[r²SCAN] infinite-layer SrCuO2 in P4/mmm, Mo substituting for Sr, 1 in 8: DOS near EF (about ±0.4 eV) = 0.158 states/eV per atom, spin polarization near EF = 3.94 %